Within r2SCAN on r2SCAN+rVV10 geometries, a t-Hf0.5Zr0.5O2 (101) slab in vacuum (P42/nmc, 5 cation layers) (indexed on a 3.6 × 3.6 × 5.2 Å cell, Hf and Zr in alternate planes, with 1 HCl taken up on each face per 45 Å² cell) (remark: not checked against measurements; the bare film is only metastable) is found to have a ΔE_ads per HCl vs. the bare slab (exothermic if negative) of -2.015 eV.

Within one-shot HSE06 on r2SCAN+rVV10 orbitals and geometries, a free-standing (010) film of 4 cation layers cut from polar orthorhombic (Pca21) HfO2 (polar axis c, with 2 × (O replaced by 2 F) on each face per 26 Å² cell) (remark: not checked against measurements; the bare film is only metastable; it may have no barrier to the lower form; only metastable) is found to have a substitution energy per O replaced with 2 F, relative to the clean slab, with HF as reactant and H2O as by-product (negative if exothermic) of -2.335 eV and an ionisation energy change ΔIE from the bare film (bulk band-edge reference, two-face average) of 1.03 eV.

Within PBEsol on r2SCAN+rVV10 geometries, a Pca2_1 ZrO2 (010) slab in vacuum (6 cation layers) (polar axis c, with 1 HF taken up on each face per 27 Å² cell) (remark: not checked against measurements; the bare film is only metastable) is found to have a ΔE_ads per HF vs. the bare slab (exothermic if negative) of -2.150 eV.